Simulation summary

Compound; Space group; Case; Functional; Remark; Result
Mo3ReS4Se4; Pmm2, orthorhombic; V_Se^{0} center (next to 1 Mo and 2 Re), 24-atom supercell; GFN1-xTB (tight binding); doubtful: it relaxed to a cell whose proportions differ from the given one's by over 8%; density of states within about 0.4 eV of the Fermi level 0.211 states/eV per atom
Mg2Cd2S3Se; Amm2, orthorhombic; -; rSCAN; -; volume 24.8 Å³/atom
Ca3Ni2Ga3; C2/m; (010) surface, 6.1 Å film; r²SCAN; -; computed band gap 0.00 eV
Ta5Co; C2/m, monoclinic; (100) slab, t_film = 9.6 Å; r²SCAN; doubtful: it includes the strain energy of another functional's geometry; surface energy 2.83 J/m2
AuCu4In; F-43m, cubic; Ge_In center, 1/4 substitution; vdW-DF3-opt1; -; substitution energy 0.71 eV
Be2Sn2P3As; C2, monoclinic; Si_Sn center, 1/12 substitution; LDA; doubtful: it includes the strain energy of another functional's geometry; substitution energy -0.34 eV
Cs2Rb2OAt2; I4/mmm, tetragonal; -; HSE06; -; formation energy -1.45 eV/atom
Na2TlInS4; P2/m; Se substituting for S (next to 2 In, 3 Na and 1 Tl), 1 in 16; PET-MAD-S 1.6 (machine-learned potential); -; substitution energy 0.22 eV
Ga2Al3PAs4; R3m; neutral As vacancy (site 4 of 4), 70-atom cell; r²SCAN; -; "net spin moment of the cell 1 μB; largest spin moment on one atom 0.202 μB"
MgZn2S2Te; Imm2, orthorhombic; Ca_Mg center, 1/5 substitution; DD-RSH-CAM; -; "computed widest gap near the Fermi level 2.383 eV; computed gap between filled and empty levels 2.383 eV"
NaCl-type CdS; -; Sb_Cd center, doped with 25% antimony; rMGGAC; doubtful: the moment doesn't fit the electron count, so bands are partly filled on this k-mesh; "net spin moment of the cell 0.563 μB; largest spin moment on one atom 0.157 μB"
BeCd3S2Te2; R3m, rhombohedral; (11-20) slab, t_film = 4.2 Å; HSE06; -; surface energy 0.20 J/m2